DFT results

At the DD-PBE0 on HSE06 geometries level, Co in an interstitial position in monoclinic HfO2 (charge +3, spin 1, about Ci symmetry, nucleus: O with 4 Hf at 2.15 to 2.27 Å, 2.58 Å from the atom with the most spin, mean of 2 alike) shows an isotropic ¹⁷O hyperfine coupling a of -8.31 MHz, an axial ¹⁷O hyperfine coupling b (A∥ = a + 2b) of -3.79 MHz and a net spin on the atom (in its Voronoi cell) of 0.038 electrons.

At the HSE06-D3(BJ)//r²SCAN+rVV10 with a ωB97M-V cluster correction level, the reaction Si-H* + MoO2Cl2 → Si-MoO2Cl* + HCl (with one of its O inserted into a bond of the surface) on H-terminated Si(100)-(2×1), one H per surface dimer atom (1.18 nm² surface unit cell) (remark: not checked against measurements; other bonds change too) shows a reaction energy (from the separated reactants to the adsorbed products) of -0.83 eV.

At the r²SCAN-D4/SMD//B3LYP-D4 level, hydrolysis of Ge(SiH3)(OH)2–SiH3 (a cluster mimicking SiGe) at the Ge–Si bond promoted by H3PO4(aq) (explicit solvation by 3 extra waters, 1 molar etchant, direct channel, not via an adduct) (remark: this method missed its lab check) shows a Gibbs energy of the reactant complex relative to the separated reactants (25 °C) of 0.0 kJ/mol, a Gibbs energy of the first transition state relative to the separated reactants (Ge-O forms, Ge-Si breaks and H transfer, 25 °C) of 163.7 kJ/mol, a Gibbs energy of the intermediate relative to the separated reactants (with the bond broken and a new group on the center, 25 °C) of 149.3 kJ/mol, a Gibbs energy of the second transition state relative to the separated reactants (H transfer, 25 °C) of 165.9 kJ/mol and a Gibbs energy of the product complex relative to the separated reactants (25 °C) of -3.1 kJ/mol.

At the HSE06 level, near-interfacial V_N (F added) in Si3N4/Si(001) (depth in Si = 0.1 Å, relative to interface 1) (remark: one site in one model) shows a net spin moment (charge state +1) of 1 μB, a length of the F atom's shortest bond, to Si (charge state +1) of 1.639 Å, an intrinsic atomic orbital (IAO) charge of the F atom (charge state +1) of -0.54 e and a largest Hirshfeld spin of one atom, on Si (charge state +1) of 0.39 μB.

At the r2SCAN level, N at the Σ3 (111)[1-10] symmetric tilt grain boundary of bcc W (1 solute atom per 0.70 nm²) (remark: not checked against measurements) shows a free-surface segregation energy from an interstitial site in bulk W (negative if bound) (solute left where the cleavage finds it) of -3.01 eV.

According to harmonic transition-state theory on RPBE//rev-vdW-DF2, the dissociation of adsorbed NO into adsorbed N and O on Si-terminated Mo5Si3(110) has a log10 of the forward rate constant in s⁻¹ (200 °C) of 10.3, a log10 of the forward rate constant in s⁻¹ (300 °C) of 10.9, a log10 of the forward rate constant in s⁻¹ (400 °C) of 11.3 and a log10 of the backward rate constant in s⁻¹ (300 °C, per site at unit coverages) of -11.9.

According to rev-vdW-DF2 with spin-orbit coupling, a parallel bilayer of MoSe2 in AbA BcB stacking (at -1% biaxial strain, sites lettered from the bottom, anions in capitals) (remark: not checked against measurements) has a splitting of the top two valence bands at K of 56 meV and a mean electrostatic potential at the upper layer's atoms minus the lower's of -47.9 mV.

At the RPBE level, InPd3 (Pm-3m) shows a lattice constant a of 4.0771 Å.

According to r²SCAN+rVV10, wurtzite GaN with Y on 50% of the cation sites (stress-free, one quasi-random Ga24Y24N48 cell, uniform polarization reversal through the layered hexagonal structure) (remark: not checked against measurements) has a switching barrier of 142.6 meV per formula unit and an energy of the reversed state relative to the start, with the dopants left in place of 11.0 meV per formula unit.

At the r²SCAN-D4//ωB97X-D3(BJ) level, gaseous GeI2 (name: diiodogermylene) (remark: not checked against measurements; probably a little low, as the bonds to iodine come out too short) shows a vertical electron affinity of 1.66 eV and an anion vertical detachment energy of 1.97 eV.

According to rev-vdW-DF2//r²SCAN+rVV10, the reaction benzotriazole → C6H4N3* + H* (by N-H scission, opening one of the surface's Si-O bonds) on methylated amorphous SiO2 with 2.8 Si-CH3/nm² and 1.4 OH/nm² (model of SiOCH) (1.45 nm² surface unit cell) (remark: not checked against measurements; one patch of a glass that a learned potential made; the slab may have a lower form) has a reaction energy (from the separated reactants to the adsorbed products) of 0.90 eV.

At the rev-vdW-DF2 level, the surface reaction NH3* + Br* → NH2* + HBr* on the Si-terminated (112) surface of tetragonal MoSi2 (remark: this method missed its lab check; a lower minimum lies just before the saddle) shows an activation barrier from the separately adsorbed reactants of 1.25 eV.

According to r²SCAN+rVV10, Cd-doped zinc-blende ZnO (50% of cations replaced) (fully relaxed, single Zn24Cd24O48 SQS) (remark: not checked against measurements) has a lattice constant a of 4.784 Å.

At the optB88-vdW//rev-vdW-DF2 level, the reaction cyclo[C(CCH)CCHCHCH]* → cyclo[C(C)CCHCHCH]* + CH* on Al/Ni-terminated NiAl(110) (remark: the same calculation in rev-vdW-DF2 missed its lab check) shows an activation barrier from the adsorbed reactant of 1.47 eV.

At the rev-vdW-DF2 level, solid Ga(dmap)2Cl (molecular crystal in the P-1 structure, primitive cell of 2 formula units) (remark: this method missed its lab check on differences between like compounds; probably too high, as the crystal has no thermal expansion or disorder) shows a sublimation entropy at 298 K and 1 bar of 222 J/(mol K).

According to vdW-DF2, TiF4 adsorbed on bare Ir(111) (coverage 0.98 per nm², intact) (remark: the same calculation in r2SCAN+rVV10 missed its lab check) has an adsorption energy (negative if bound) of 0.11 eV.

According to r²SCAN+rVV10//rev-vdW-DF2, the dissociation of adsorbed HCOOH into adsorbed HCOO and H on O-precovered Mo(110) (6.2 O atoms per nm²) (1.12 nm² surface supercell) (remark: not checked against measurements; the layer rearranges into a higher form than its reference, and a lower one may exist) has a reaction energy (each species adsorbed separately) of -1.18 eV.

According to r²SCAN+rVV10, the removal of one surface atom as TiF4(g) on HF-adsorbed anatase TiO2(101) (7.8 HF/nm², initially bare) (surface unit cell of 1.16 nm²) (remark: not checked against measurements; a rebuilt layer, which a real surface needn't reach; an upper bound) has a removal energy (at the easiest site found, with any ligands taken from the surface) of 3.74 eV.

At the LAK on r²SCAN geometries level, an O atom (bonded to 2 In and 1 Ga at 1.84 to 2.19 Å) in amorphous oxide with a metal composition of In:Ga:Zn = 2:2:1 (pristine structure from quench run 5) (remark: such values missed their lab check; a learned potential made the glass) shows a quadrupole coupling C_Q of ¹⁷O of -3.16 MHz.

At the collision-limit rate theory on PW6B95-D3(BJ)//ωB97X-D3(BJ) level, the gas-phase protolysis Ni(tmeda)Cl2 + N2H4 → Ni(NH2NH)(tmeda)Cl + HCl (tmeda: tetramethylethylenediamine) (remark: the same calculation in ωB97M-V missed its lab check on rates; no saddle was found, and the real rate may be far lower; a ground state's spin is unsure) shows a log10 of an upper bound on the rate constant in cm³ molecule⁻¹ s⁻¹ (100 °C, high-pressure limit) of -29.6, a log10 of an upper bound on the rate constant in cm³ molecule⁻¹ s⁻¹ (200 °C, high-pressure limit) of -25.5, a log10 of an upper bound on the rate constant in cm³ molecule⁻¹ s⁻¹ (300 °C, high-pressure limit) of -22.8 and a log10 of an upper bound on the rate constant in cm³ molecule⁻¹ s⁻¹ (400 °C, high-pressure limit) of -20.8.

At the transition-state theory on r²SCAN+rVV10 level, bis(ethylcyclopentadienyl)ruthenium adsorbed on a full inhibitor layer of ethanol (bound by EtOH → C2H5O* + ½ H2; 4.7 per nm²), less one molecule per cell, on pristine Cu(111) (1.48 nm² surface unit cell) (remark: not checked against measurements; with estimated vibrations) shows a Arrhenius activation energy of molecular desorption (250 °C) of 0.66 eV, a log10 of the prefactor of molecular desorption in s⁻¹ (250 °C) of 18.2, a log10 of the rate constant of molecular desorption in s⁻¹ (150 °C) of 10.4, a log10 of the rate constant of molecular desorption in s⁻¹ (250 °C) of 11.9 and a log10 of the rate constant of molecular desorption in s⁻¹ (350 °C) of 12.9.

According to r²SCAN+rVV10, Re_Zr in free-standing monolayer 1T-ZrSe2 (remark: a lower bound, as the guest's own compounds aren't counted; not checked against measurements) has a formation energy when neutral (Zr-rich, with Re from hcp Re) of 4.78 eV and a formation energy when neutral (Se-rich, with Re from hcp Re) of 0.29 eV.

At the r2SCAN level, antipolar orthorhombic (Pbca) Hf0.5Zr0.5O2 with Al on 6.25% of the cation sites, Ga on 6.25% of the cation sites and compensating vacancies on 3.12% of the O sites (stress-free, one quasi-random Hf14Zr14Al2Ga2O62 cell) (remark: not checked against measurements; the polar phase is strongly distorted) shows an energy relative to the polar Pca21 phase of 22.5 meV per formula unit.

At the scalar-relativistic ωB97M-V level, an isolated pair of neutral He and Cr atoms (lowest electronic state found, spin-unrestricted) (remark: unlike r2SCAN's) shows a net number of unpaired spins (0.15 Å apart) of 2, a net number of unpaired spins (0.3 Å apart) of 0.00, a net number of unpaired spins (0.35 Å apart) of 0.00, a net number of unpaired spins (0.4 Å apart) of 0.00, a net number of unpaired spins (0.7 Å apart) of 0.00 and a net number of unpaired spins (1.3 Å apart) of 4.

According to PBEsol, perovskite SrTiO3 with 1 Sr replaced by La and 1 Ti by Al in a supercell of 4 formula units (lowest arrangement found, (111) film clamped to the lattice of SrRuO3, space group P1, pseudocubic axes a ≤ b ≤ c) (remark: not checked against measurements; functionals disagree on how polar it is; for one orientation of the dopants; omits the quantum motion that keeps real SrTiO3 non-polar; includes local shifts around the defects) has a mean polar displacement of Ti along a of 0.003 Å, a mean polar displacement of Ti along b of 0.035 Å and a mean polar displacement of Ti along c of 0.004 Å.

At the r²SCAN+rVV10 level, one Kr atom in HfSiO4 (amorphous) (most stable site in a single supercell, center 2.77 Å from the nearest unperturbed host atom, shortest guest–host distance d(Kr–O) = 2.85 Å) (remark: not checked against measurements; a learned potential made the glass) shows a solution energy (from the free gas, negative if bound) of 0.14 eV and a zero-point correction to the solution energy of 0.02 eV.

At the HSE06 ΔSCF on r²SCAN+rVV10 geometries level, a surface Ga atom (bonded to 4 O, and to N of the adsorbate; 1.9 Å below the adsorbate-free surface's top heavy atom) beside intact adsorbed SiH(NMe2)3 on clean amorphous InGaZnO4 surface (surface concentration Γ = 0.86 nm⁻²) (remark: its lab check passed, but had no case like this; one small patch, and a learned potential made the glass; at best metastable, as a reacted form is lower; a bond of the surface opens) shows a core-level Ga 2p3/2 binding-energy shift (relative to the substrate's own line) of -0.08 eV.

According to RPBE//rev-vdW-DF2, the reaction WF6* + SiH3* → WF5* + SiH3F* on Si-terminated tetragonal WSi2(112) (remark: this method puts whole depositions too far uphill) has a reaction energy (each species adsorbed separately) of 0.17 eV.

According to LC-ωPBE-D3(BJ)/SMD//B3LYP-D4, the aqueous cleavage of the Si-H bond of Si(SiH3)3-H (a cluster model of silicon) by acid hydrolysis with H3O⁺ (explicit solvation by 3 extra waters, 1 molar etchant, direct channel, not via an adduct) (remark: this method missed its lab check; probably too high, as the hydronium must stay beside the bond) has a Gibbs energy barrier at 25 °C (largest rise from the reactants or any minimum reached first) of 136.7 kJ/mol and a log10 of the Eyring rate per bond in s⁻¹ (25 °C, 1 mol/L of etchant) of -11.2.

According to transition-state theory on rev-vdW-DF2//r²SCAN+rVV10 (no better than guessing on published processes), the initial uptake of tetrakis(dimethylamido)hafnium after the inhibitor bis(dimethylamino)dimethylsilane (100 Pa; a full layer wherever it stays) on clean Ru(0001) vs. amorphous HfO2 with 6.7 OH/nm² (precursor pressure at the surface 10 Pa) (remark: this method missed its lab check on sticking probabilities; first steps on ideal surfaces, not a film's selectivity; one patch of a glass that a learned potential made; the limits are for a further step that takes 1 s or no time; this approach missed its lab check on selectivity; uptake on HfO2 is rough; uptake on Ru(0001) may be too high) has a lower limit of log10 of the uptake rate on Ru(0001) over that on HfO2 (150 °C) of -6.1, a lower limit of log10 of the uptake rate on Ru(0001) over that on HfO2 (250 °C) of -4.8, a lower limit of log10 of the uptake rate on Ru(0001) over that on HfO2 (350 °C) of -3.9, a upper limit of log10 of the uptake rate on Ru(0001) over that on HfO2 (150 °C) of 1.5, a upper limit of log10 of the uptake rate on Ru(0001) over that on HfO2 (250 °C) of 1.4 and a upper limit of log10 of the uptake rate on Ru(0001) over that on HfO2 (350 °C) of 1.3.

At the r2SCAN level, a Ga atom (bonded to 5 O; to 4 O without the defect; 3.51 Å from the defect) at an O vacancy holding one H (charge -1; as H on metal; the missing O was bonded to 2 In and 2 Ga; nearest metals Ga at 1.9 Å, Ga at 2.4 Å, In at 2.5 Å, In at 2.6 Å and In at 2.7 Å) in amorphous In-Ga mixed oxide with a molar In-to-Ga ratio of 1:2 (remark: such values missed their lab check; a learned potential made the glass; metals trap two of the electrons, and in HSE06 such forms are almost never as stable as charge +1) shows a quadrupole coupling C_Q of ⁷¹Ga of -16.5 MHz and a field-gradient asymmetry η of 0.27.

At the DD-r²SCAN level, a N-on-Si antisite defect in β-Si3N4 (overall spin moment 1 μB when the defect charge is 0, 0 μB when it is -1, metastable arrangement when it is -1) (remark: such barriers missed their lab check, and real ones can be far lower) shows a Marcus capture barrier (hole capture at charge -1) of 1.56 eV.